A neutral Zr vacancy in MgZrRhIn [F-43m, No. 216] (vs. pure elements, 32 atoms/cell) was studied in HSE06 (remark: doubtful: it includes the strain energy of another functional's geometry), where its E<sub>f</sub> equals 0.49 eV.
Within LDA, the (110) surface plane of W<sub>6</sub>Mo [C2/m, No. 12] (8.7 Å thick layer) is found to have a N(E) within ~0.2 eV of E<sub>F</sub> of 0.809 states/eV per atom.
Within PBEsol, a neutral As vacancy in GaAl3P2As2 [Amm2] (32-atom cell, from the pure elements) is found to have an E<sub>f</sub> of 3.62 eV.
Within r2SCAN+SOC, a neutral Au vacancy (site 4 of 4) in Au4CuInSn6 [R3] (24-atom cell) is found to have a N(E) within ~0.4 eV of E<sub>F</sub> of 0.389 states/eV per atom.
Pt<sub>8</sub>CuAg [P4/m, No. 83] was studied in EAM (force field), where its cell volume per atom equals 14.6 Å³/atom.
Within PBEsol, Lu substituting for Gd (site 1 of 3) in monoclinic Gd2O3 [C2/m] (1 in 12) is found to have a net spin magnetic moment per cell of 77 μ_B and a highest spin magnetic moment among all atomic sites of 6.850 μ_B.
Within Stillinger-Weber (force field), ordered Hg<sub>0.6</sub>Zn<sub>0.4</sub>Te [C2, No. 5] (remark: without LO-TO splitting) is found to have a highest optical phonon frequency at Γ of 262 1/cm.
Within PBEsol, the (001) surface plane of Ba<sub>2</sub>TaN<sub>3</sub> [C2/c, No. 15] (13.2 Å thick layer) is found to have an electron affinity χ of 1.83 eV.
A neutral vanadium vacancy in VTa<sub>4</sub>NbC<sub>6</sub> [P-3m1, No. 164] (48-site supercell) was studied in r2SCAN, where its average outward breathing displacement of the defect's nearest neighbours equals 0.050 angstrom and its maximum host-atom displacement equals 0.083 angstrom.
Within PBEsol, Rb<sub>2</sub>PdAgF<sub>6</sub> [I4/mmm, No. 139] is found to have a N(E) within ~0.4 eV of E<sub>F</sub> of 0.283 states/eV per atom.
Within PBEsol, the (100) surface plane of SrPdZnGa<sub>2</sub> [I-4m2, No. 119] (6.6 Å thick layer) is found to have a N(E) within ~0.2 eV of E<sub>F</sub> of 0.428 states/eV per atom.
In<sub>4</sub>GaAl<sub>2</sub>As<sub>7</sub> [R3m, No. 160] was studied in r2SCAN, where its unit cell dimension a equals 4.185 angstrom and its lattice constant c equals 72.04 angstrom.
A Pb-on-Ge substitution in iron digermanide [I4/mcm, No. 140] (1/16 substitution) was studied in LDA (remark: doubtful: it includes the strain energy of another functional's geometry), where its substitution energy equals 1.56 eV.
A neutral Se-on-Sn antisite defect (site 1 of 4) in ZrSn<sub>4</sub>S<sub>2</sub>Se<sub>8</sub> [P3m1, No. 156] (vs. pure elements, 45 atoms/cell) was studied in r2SCAN+D3(BJ), where its E<sub>f</sub> equals 2.22 eV.
Within r2SCAN, a neutral Ga vacancy (site 3 of 3) in Ga<sub>5</sub>N<sub>2</sub>As<sub>3</sub> [C2, No. 5] (30-site supercell) is found to have a maximum host-atom displacement of 0.445 angstrom.
antiperovskite Cr3GaN [Pm-3m] was studied in r2SCAN+rVV10, where its N(E) within ~0.4 eV of E<sub>F</sub> equals 0.938 states/eV per atom.